Simulation summary

formula  symmetry  system  method  remark  heat of solution ΔH_sol from the pure element [eV]
AlB2-type tantalum diboride  P6/mmm  dilute solid solution of rhodium  DFT (r2SCAN)  it replaces B; with a chemical potential of -0.46 eV for the replaced atom  0.69